r2SCAN ΔSCF gives the H interstitial (H_i) in zircon-type HfSiO4 (charge -1, atom: O with 1 Si at 1.72 Å and 2 Hf at 2.12 to 2.25 Å, 3.3 Å from the defect) (remark: such values missed their lab check) a ΔE_B(O 1s) relative to the perfect crystal of -0.95 eV, an initial-state contribution to the O 1s core-level shift relative to the perfect crystal of -0.74 eV and a ΔE_B(O 1s) due to final-state effects (vs. the pristine host) of -0.21 eV.
HSE06 on r2SCAN geometries gives an O atom (bonded to 1 In, 1 Ga and 2 Zn; 2.89 Å from the defect) at an O vacancy (charge 0; the missing O was bonded to 1 In, 1 Ga and 2 Zn; nearest metals Ga at 1.5 Å, In at 2.0 Å, Zn at 2.1 Å, Zn at 2.8 Å and Zn at 2.9 Å) in a-InGaZnO (In:Ga:Zn = 5:1:6) (remark: such values missed their lab check; a learned potential made the glass) a ¹⁷O quadrupole coupling C_Q (eQV_zz/h) of 4.32 MHz.
transition-state theory on PBEsol with r2SCAN+rVV10's prefactor predicts that a single Ru adatom on Mo(110) with Zn in a quarter of its top layer (remark: not checked against measurements; the added element's arrangement is assumed) has a jump rate per path along the easiest diffusion direction at 25 °C of 3.4e-09 s⁻¹, a jump rate per path along the easiest diffusion direction at 100 °C of 4.9e-05 s⁻¹, a jump rate per path along the easiest diffusion direction at 250 °C of 2.7 s⁻¹ and a jump rate per path along the easiest diffusion direction at 400 °C of 1200 s⁻¹.
RPBE//rev-vdW-DF2 predicts that Hf(CH3)2Cp2 adsorbed on Hf/N-terminated HfN(100) (remark: the same calculation in rev-vdW-DF2 missed its lab check; the program warned about an electronic state) has a chemisorption or physisorption energy (negative if bound) of 0.20 eV and an E_form (ref. Hf(s), CH4(g), H2(g)) of 12.87 eV.
r2SCAN-D4//ωB97X-D3(BJ) gives the gas-phase reaction MoOF4 + B(OH)(OSiH3)2 → MoO(OB(OSiH3)2)F3 + HF (second reactant: a molecular model of boron's hydroxyl; surface modeled: silica) (remark: not checked against measurements) an activation enthalpy ΔH‡ at 298 K for the singlet pathway from isolated reactants of 21.9 kJ/mol.
PBE0-D3(BJ) on r2SCAN+rVV10 geometries predicts that the reaction Si-O + NH3 → Si-NH2 + H-O of one molecule with one Si-O bond in Al2SiO5 (amorphous) (at one 1.66 Å bond picked as typical, with the attacked Si bonded to 4 O, and the leaving O to 1 Si and 2 Al at angles of 106° and 116° to the bond) (remark: not checked against measurements; a learned potential made the glass; other bonds change too; the search is unsure in glasses with a metal) has a ΔE(free molecule + empty glass → pre-reaction complex) of -0.72 eV.
PBE0-D3(BJ)//ωB97X-D3(BJ) gives the gas-phase dissociation C2F5CH=CH2 → C2F5 + C2H3 (parent molecule: 3,3,4,4,4-pentafluoro-1-butene) (remark: not checked against measurements) a bond dissociation energy (BDE) at 0 K of 4.35 eV.
PBEsol predicts that Sn3 cluster adsorbed on clean alpha-Al2O3(0001) (lowest form found, unreacted with the surface) (remark: the same calculation in r2SCAN+rVV10 missed its lab check) has an energy gain per atom on clustering of isolated adatoms (positive if clustering is favorable) of 0.97 eV and an E_(N−1) + E_1 − E_N (adsorbed clusters and isolated adatom) of 1.82 eV.
LC-ωPBE-D3(BJ)/SMD//B3LYP-D4 gives the aqueous cleavage of the Si-H bond of SiH(SiH3)2-H (a cluster model of silicon) by F⁻ with NH4⁺ (3 further explicit waters, etchant at 1 mol/L, its parts already together, associative path) (remark: this method missed its lab check; the change with temperature is unreliable) a lg(k/s⁻¹) per bond from Eyring theory at 80 °C and c(preassociated etchant) = 1 mol/L of -4.1.
r2SCAN+rVV10 gives a rock-salt MgO supercell with 1 of its 16 Mg atoms replaced by Sr (stress-free, space group Im-3m, pseudocubic axes a ≤ b ≤ c) (remark: not checked against measurements) an a-axis length of 4.270 Å, a lattice constant b of 4.270 Å, a lattice parameter c of 4.270 Å and a volume per formula unit of 19.46 Å³.
ωB97M-V//PBE0-D3(BJ) gives gaseous Ir(iPr-amd)3 (iPr-amd: N,N'-diisopropylacetamidinato) a ground-state multiplicity of 1.
HSE06 on r2SCAN geometries predicts that Tl-doped InGaZnO4 (R3m, 25% of In sites substituted, 3.1×10²¹ cm⁻³) (crystal with Ga and Zn in separate layers, periodic array of neutral dopants, at the undoped r2SCAN lattice, no spin-orbit coupling) (remark: not checked against measurements) has a host-core-aligned shift of the valence band maximum (VBM) with doping of 0.016 eV, a valence-band-edge spectral weight after doping of 94 %, a projection of the VBM state onto Tl of 1.3 %, a doping-induced conduction band edge shift (aligned at the host cores) of -0.267 eV, a band-unfolding weight of the CBM state of 96 % and a Tl contribution to the conduction band minimum of 16 %.
r2SCAN on r2SCAN+rVV10 geometries predicts that a Pca2_1 Hf0.5Zr0.5O2 (011) slab in vacuum (8 cation layers) (polar axis c, Hf and Zr in alternate planes, in-plane lattice relaxed, with areas as cut, with 1 × (OH⁻ added on the positive face and H⁺ added on the negative face) per 37 Å² cell) (remark: not checked against measurements) has a surface energy γ (mean of both faces, relative to the crystal and free H2O at 0 K) of 1.15 J/m^2, a formation energy relative to monoclinic P21/c bulk and gas-phase H2O at 0 K of 389.6 meV per cation and an energy of the uncleaved crystal above the bulk monoclinic phase (space group P21/c) of 54.6 meV per cation.
r2SCAN ΔSCF gives the O self-interstitial (O_i) in monoclinic Ga2O3 (charge 0, on the O site with 3 Ga at 1.84 to 1.94 Å, atom: O with 1 O at 1.45 Å and 2 Ga at 1.86 to 1.92 Å, bonded to the defect's own O) (remark: such values missed their lab check) an O 1s core-level shift relative to the same site in the perfect crystal of 1.88 eV, an O 1s XPS chemical shift vs. the mean of all oxygen sites in the defect-free crystal of 1.65 eV, an initial-state O 1s binding-energy shift with respect to the corresponding site in the pristine crystal of 1.73 eV and a ΔE_B(O 1s) due to final-state effects (vs. the same site in the pristine host) of 0.15 eV.
HSE06 on r2SCAN geometries gives an O atom (bonded to 2 In and 2 Zn; to 1 In and 2 Zn without the defect; 2.87 Å from the defect) at an O vacancy (charge +2; the missing O was bonded to 1 In, 1 Ga and 2 Zn; nearest metals Zn at 2.3 Å, In at 2.7 Å, Zn at 2.7 Å, Ga at 2.9 Å and Ga at 3.3 Å) in amorphous In-Ga-Zn oxide (In:Ga:Zn = 3:1:2) (remark: such values missed their lab check; a learned potential made the glass) a ¹⁷O quadrupole coupling C_Q (eQV_zz/h) of 4.68 MHz.
scalar-relativistic CCSD(T) gives an isolated pair of neutral Ni and Pt atoms (lowest electronic state found, relative to the separate atoms) (remark: not checked against measurements) an E_int at R = 0.9 Å of 255.2 eV.
B3LYP-D4/C-PCM gives the second intermediate in the aqueous cleavage of the Ge-O bond of GeF3-OGe(OH)3 (a cluster model of GeO2) by HCl (3 further explicit waters, etchant at 1 mol/L, its parts already together, associative path; at this point: adduct) a germanium–oxygen separation along the bond to the leaving group of 1.895 Å, an interatomic distance between Ge and Cl in the new bond of 2.251 Å and an angle between the newly bound group and the leaving group at the reaction center of 94 degrees.
transition-state theory on r2SCAN+rVV10 gives the reaction O-H* + Ru(tmm)(CO)3 → O-Ru(CO)3(tmm·H)* (Ru(tmm)(CO)3 = tricarbonyl(trimethylenemethane)ruthenium) at a full inhibitor layer of acetylacetone (enol) (bound by Hacac + OH* → C5H7O2* + H2O; 3.3 per nm²) on amorphous HfO2 with 6.7 OH/nm² (1.19 nm² cell, gas at 10 Pa) (remark: not checked against measurements; a higher saddle may lie on the way; a surface atom is drawn up, over an unknown barrier; an unconfirmed saddle; one patch of a glass that a learned potential made; the product can fall back, so it assumes a further step that takes 1 s; with estimated vibrations) a log10 of the net turnover frequency in s⁻¹ at 150 °C, neglecting competing reactions of -39.1, a log10 of the net turnover frequency in s⁻¹ at 250 °C, neglecting competing reactions of -34.4 and a log10 of the net turnover frequency in s⁻¹ at 350 °C, neglecting competing reactions of -31.2.
r2SCAN gives an O atom (bonded to 1 In and 2 Ga at 1.84 to 2.12 Å) in a-InGaZnO4 (defect-free, quenched sample 8) (remark: such values missed their lab check; a learned potential made the glass) a ¹⁷O quadrupole coupling C_Q (eQV_zz/h) of -4.01 MHz and a η (EFG) of 0.87.
rev-vdW-DF2 predicts that the band of the symmetric N-H stretch of NH2 bonded to Si (3 modes per cell) at the reacting site before the step N-H* + SiMe3(NMe2) → N-SiMe3* + HNMe2 on Si(100)-(2×1) with 0.5 ML NH2 and 0.5 ML H (one of each on every dimer, NH2 all on one side of the row) (1.2 nm² cell) has an average interatomic distance in the bonds that stretch of 1.024 Å.
HSE06 predicts that H interstitial defect in amorphous In2O3 (mean over sites) (remark: a learned potential made the glass; not checked against measurements; some of its traps are shallow in r2SCAN, and may ionise in a larger cell) has an energy of a hydroxyl group with two neighbouring trapped electrons, referenced to the hydride (net charge -1) of -0.68 eV.
r2SCAN gives the P interstitial (P_i) in monoclinic ScAl7N8 (Cm) (an ordered alloy) (remark: the guest may have taken a host atom's site; this charge state isn't settled) a net atomic charge of P from Bader analysis, defect charge state +5 of 3.44 e and a net atomic charge of P from Bader analysis, defect charge state -3 of -2.36 e.
r2SCAN+rVV10 gives the reaction HfCp2Cl2 → C10H9Cl2Hf* + H* (by C-H scission; HfCp2Cl2 = dichlorobis(cyclopentadienyl)hafnium) on clean (111) surface of platinum (1.07 nm² cell) (remark: its electronic state is in doubt) a q_B(reacting C, TS) from Bader charge analysis of -0.25 e and a q_B(reacting H, TS) from Bader charge analysis of 0.12 e.
scalar-relativistic LDA gives the isolated neutral V–I diatomic system (lowest electronic state found, relative to the separate atoms) (remark: not checked against measurements) an E_int at R = 0.7 Å of 630.3 eV, an E_int at R = 0.8 Å of 395.9 eV, an E_int at R = 0.9 Å of 259.7 eV, an E_int at R = 1 Å of 172.0 eV, an E_int at R = 1.1 Å of 113.0 eV and an E_int at R = 1.2 Å of 73.81 eV.